DFT results

* TbAgPo₂ (P2₁2₁2₁): r2SCAN density 8.84 g/cm³, energy above competing phases 39 meV/atom